Simulation summary

Compound	Symmetry	Theory	Magnetic moment [μB per atom]
AgFeV2O7	P-1	r²SCAN+U	0.0
Y4Se2S	R-3m	r²SCAN+rVV10	0.2
LiCoBr3	Ama2	r²SCAN+U+rVV10	0.0
La4RuSi	C2/c	DFT-r2SCAN	0.1
Sc3Co2Cd	P4/mmm	DFT-r2SCAN	0.0
Ba2YV3O8	Pmmm	r²SCAN+U	0.0
NbNi14Al	P4/mmm	DFT-r2SCAN	0.4
Ba8Sr6Ni	R-3	DFT-r2SCAN	0.1
Ni3Rh2Pt4	C2/m	DFT-r2SCAN	0.6
CaCo5P3	Cmcm	DFT-r2SCAN	0.0
Ba5Sr4In4	Cm	DFT-r2SCAN	0.0
CoNiGa2	P4/mmm	DFT-r2SCAN	0.2
Cs3Ac3PuO8	R-3m	DFT-r2SCAN	0.0
CaYBi	I4/mmm	r²SCAN+rVV10	0.2
RaCo2F6	P-31m	r²SCAN+U	0.7
CrNiIr	Imm2	DFT-r2SCAN	0.0
VAu5	Cmmm	DFT-r2SCAN	0.0
Nb3MnRh4	Pmma	DFT-r2SCAN	0.0
Ce2Sc3Si4	Pnma	DFT-r2SCAN	0.4
Cs2K3PuO6	C2/m	DFT-r2SCAN	0.1
EuY3(PO4)4	Cm	DFT-r2SCAN	0.0
MgFe2NbO6	P1	r²SCAN+U	0.1
Mg6CoSn2	P-62m	DFT-r2SCAN	0.0
CsCrP2Se5S2	C2	r²SCAN+rVV10	0.0
Sc2CoRh5B2	P4/mbm	DFT-r2SCAN	0.0
Mg4VPd15	P4/mmm	DFT-r2SCAN	0.0
K3Ag2VCl9	P-3m1	r²SCAN+U+rVV10	0.2
Cr2Te2BrCl	Pmm2	r²SCAN+rVV10	1.0
Sr4MgTi3O12	Im-3m	DFT-r2SCAN	0.1
Cu3InO6	Cmmm	DFT-r2SCAN	0.0
Pu7SeBr12	R-3	r²SCAN+U	2.1
KGdFeO3	Cmcm	r²SCAN+U	0.5